Computed values

Q: What does r2SCAN on r2SCAN+rVV10 geometries give for reacted SiBr4 (split into Br3Si (on O) and Br (on Hf)) on a-HfO2 functionalized with OH at 6.7 groups/nm² (coverage 0.84 × 10¹⁴ cm⁻²) (remark: one small patch, and a learned potential made the glass; other products may be lower)?
A: The shift of the vacuum level by the adsorbate (relative to the adsorbate-free surface) is 1.10 eV.